First-principles data

| crystal | space group | case | measured | functional | E_onset (α = 10 μm⁻¹) [eV] | reflectance R at λ = 589 nm [%] | optical constant n at 589 nm | extinction coefficient at 589 nm | optical constant n at 193 nm | extinction coefficient at 193 nm |
|---|---|---|---|---|---|---|---|---|---|---|
| cyclohexasulfur (S) | - | -1.5% biaxial strain in the (11-20) plane | unstrained S (α, orthorhombic, Fddd): refractive index 2.0377 (at 589 nm, orthorhombic) | DD-r2SCANH | 4.812 | 15.91 | 2.328 | 0.000 | 2.497 | 1.511 |
| ZnO | P3m1 | +2.4% uniaxial strain along [11-20] | unstrained ZnO (P63mc): refractive index 2.029 (at 589 nm) | PBEsol | 2.510 | 14.09 | 2.100 | 0.410 | 2.057 | 0.626 |